Calculated properties

| Formula | Theory | Remark | E_b for penetration through the sheet, from the landing site [eV] |
|---|---|---|---|
| single K atom on freestanding pristine graphene | rev-vdW-DF2 on r2SCAN+rVV10 geometries | not checked against measurements; assumes that the spin changes freely | 15.59 |